Calculated properties

* rearranged form of bare monoclinic HfO2(001), recoil ejection of Hf from the surface, kick along the outward normal to the Hf atom, which has 5 Hf-O bonds to the surface and lies 0.92 Å below the highest atom, 1.06 nm² cell at 0 K, one trajectory after a recoil of 15.09 eV: r2SCAN molecular dynamics (remark: may be off, as the trajectory didn't conserve energy well) vertical rise Δz of Hf at 14.41 fs 0.57 Å, vertical rise Δz of Hf at 26.91 fs 1.01 Å, vertical rise Δz of Hf at 43.64 fs 1.55 Å, vertical rise Δz of Hf at 61.62 fs 2.06 Å, vertical rise Δz of Hf at 79.62 fs 2.51 Å, vertical rise Δz of Hf at 104.89 fs 3.02 Å